Computed values

DFT-r2SCAN predicts that CoMn₂N₃ in P-3m1 has a shear modulus of 138 GPa and a Young's modulus of 349 GPa. DFT-r2SCAN gives YCo₂Si₂ in I4/mmm a shear modulus of 109 GPa. DFT-r2SCAN gives LiGeB₆ in Cmce a shear modulus of 140 GPa and a Young's modulus of 326 GPa. r²SCAN+rVV10 predicts that Cs₃Rb₅(SH)₄I₄ in P4 has a shear modulus of 9 GPa and a Young's modulus of 23 GPa. r²SCAN+rVV10 gives CaLaY2Te4 in P4/mmm a shear modulus of 30 GPa and a Young's modulus of 76 GPa. DFT-r2SCAN gives W2Tc3Al in P4/mmm a shear modulus of 145 GPa and a Young's modulus of 369 GPa. DFT-r2SCAN predicts that Sc4Hf2TaWOs8 in P4/mmm has a shear modulus of 127 GPa and a Young's modulus of 322 GPa. DFT-r2SCAN predicts that YSnRuO₆ in Pna2₁ has a shear modulus of 88 GPa and a Young's modulus of 226 GPa. r²SCAN+rVV10 gives Ga8Sn3Te17 in P4 a shear modulus of 19 GPa and a Young's modulus of 45 GPa. DFT-r2SCAN gives ScBe2B in Cmcm a shear modulus of 108 GPa and a Young's modulus of 253 GPa. DFT-r2SCAN gives RuCuAl3 in P3m1 a shear modulus of 75 GPa and a Young's modulus of 190 GPa. DFT-r2SCAN gives Hf2B2N in R-3m a shear modulus of 214 GPa and a Young's modulus of 506 GPa. DFT-r2SCAN predicts that Bi₂O₂S in Pnnm has a shear modulus of 30 GPa and a Young's modulus of 77 GPa. r²SCAN+U predicts that Cu2CdPtO4 in Cmmm has a shear modulus of 29 GPa and a Young's modulus of 81 GPa. r²SCAN+D4 gives HfNbBi₂ in P4/nmm a shear modulus of 20 GPa and a Young's modulus of 52 GPa. DFT-r2SCAN gives Al₅SiP₄ in R3m a shear modulus of 36 GPa and a Young's modulus of 96 GPa.